Sr2PdPt [P4/mmm]; DFT-r2SCAN; DOS at EF 0.24 per eV per atom
In1 Pt9 Sc2 [P4/mmm]; DFT-r2SCAN; DOS at EF 0.73 per eV per atom
Ni3Pt [Pnma]; DFT-r2SCAN; DOS at EF 0.73 per eV per atom
Ba7Al4Sb9 [Pmmn]; r2SCAN+rVV10; DOS at EF 0.026 per eV per atom